| Formula | System | Functional | max. displacement in the slab as the SiF group gets clear [Å] |
|---|---|---|---|
| Si(111), with one Cl on each top Si atom, then modified (Cl replaced by F: 5.2 per nm²) | recoil ejection of SiF from the surface, kick along the outward normal to the group SiF as a whole, which has 3 Si-Si bonds to the surface and whose Si lies 2.06 Å below the highest atom, 1.15 nm² cell at 0 K, one trajectory after a recoil of 7.684 eV | r²SCAN molecular dynamics | 0.40 |